| Compound | Case | Method | Remark | Result |
|---|---|---|---|---|
| O_i defect in amorphous In-Ga-Zn oxide, cation ratio In:Ga:Zn = 4:2:3 | mean over sites | DFT (r2SCAN) | a learned potential made the glass; not checked against measurements; it may sooner change its charge at some sites; a lower hop is often missed; the sites that gave a value needn't be typical | lowest single-hop barrier (charge -2, the spare oxide ion moves on) 0.64 eV |
| O_i defect in amorphous In-Ga-Zn oxide, cation ratio In:Ga:Zn = 2:1:3 | mean over sites | hybrid DFT (HSE06) | a learned potential made the glass; not checked against measurements; it may sooner change its charge at most sites; a lower hop is often missed | lowest single-hop barrier (charge 0, the O-O bond passes to another pair of O) 1.53 eV |
| interstitial O in amorphous In-Ga-Zn oxide (In:Ga:Zn = 2:1:1) | mean over sites | hybrid DFT (HSE06) | a learned potential made the glass; not checked against measurements; it may sooner change its charge at most sites; a lower hop is often missed | lowest single-hop barrier (charge -2, the spare oxide ion moves on) 0.92 eV; lowest single-hop barrier (charge 0, the O-O bond passes to another pair of O) 1.41 eV |
| (N2)_i in a-GaZnO (Ga:Zn = 1:2) | mean over sites beside voids | HISS | a learned potential made the glass; not checked against measurements; a lower hop is often missed; one hop doesn't show how mobile it is | smallest site-to-site hopping barrier of N2 (one hop, charge 0) 1.69 eV |
| two H trapped at one O vacancy in amorphous In–Ga–Zn–O with an In:Ga:Zn cation ratio of 3:1:2 | mean over sites | DD-PBE0 | a learned potential made the glass; not checked against measurements | lowest barrier for a single H hop between metal atoms, charge state 0 0.62 eV |
| hydrogen interstitial defect in a-Sn-Zn-O, Sn/Zn = 1/2 | mean over sites | HSE06 (relaxed in HSE06) | a learned potential made the glass; not checked against measurements | lowest single-hop oxygen-to-oxygen proton migration barrier, charge +1 0.63 eV |
| hydrogen interstitial defect in a-In-Ge-O, In/Ge = 5/1 | mean over 4 sites with 1 Ge around the site | hybrid DFT (HSE06) | a learned potential made the glass; not checked against measurements; in r2SCAN it would probably ionise first at some sites | lowest barrier for a single H hop between metal atoms, charge state -1 0.68 eV |
| O_i defect in amorphous In-Ga-Zn oxide, cation ratio In:Ga:Zn = 1:1:2 | mean over 3 sites with 1 In + 3 Zn around the defect's anion | hybrid DFT (HSE06) | a learned potential made the glass; not checked against measurements; it may sooner change its charge at some sites; a lower hop is often missed | lowest single-hop barrier (charge -2, the spare oxide ion moves on) 0.73 eV |
| chlorine substituting for oxygen in amorphous indium gallium oxide with In:Ga = 1:1 | mean over sites | HSE06 (relaxed in HSE06) | a learned potential made the glass; not checked against measurements; a lower hop is often missed; one hop doesn't show how mobile it is | minimum migration barrier for a single Cl hop in the +1 charge state 1.90 eV |
| interstitial Cl in amorphous InGaZnO4 (cooled at 3 K/ps) | mean over sites | DFT (r2SCAN) | a learned potential made the glass; not checked against measurements; a lower hop is often missed; one hop doesn't show how mobile it is | minimum migration barrier for a single Cl hop in the -1 charge state 1.18 eV |
| O_i defect in amorphous In-Ga-Zn oxide, cation ratio In:Ga:Zn = 3:1:1 | mean over sites | HSE06 (relaxed in HSE06) | a learned potential made the glass; not checked against measurements; it may sooner change its charge at most sites; a lower hop is often missed | lowest single-hop barrier (charge -2, the spare oxide ion moves on) 0.90 eV; lowest single-hop barrier (charge 0, the O-O bond passes to another pair of O) 1.42 eV |
| fluorine interstitial defect in a-Ga-Zn-O, Ga/Zn = 2/1 | mean over sites | hybrid DFT (HSE06) | a learned potential made the glass; not checked against measurements; a lower hop is often missed; one hop doesn't show how mobile it is | minimum migration barrier for a single F hop in the -1 charge state 0.72 eV |
| an interstitial N2 molecule in amorphous In-Ga oxide (In:Ga = 2:1) | mean over sites beside voids | hybrid DFT (HSE06) | a learned potential made the glass; not checked against measurements; a lower hop is often missed; one hop doesn't show how mobile it is | smallest site-to-site hopping barrier of N2 (one hop, charge 0) 2.18 eV |